Computed values

S_Ir at the Σ3 (111)[1-10] STGB in CsCl-type IrAl, one solute atom per 0.62 nm² | PBEsol (remark: not checked against measurements; the solute relaxes over 1 Å off that site) | E_seg at the most stable segregation site, relative to a substitutional site in bulk IrAl (negative if bound): -2.01 eV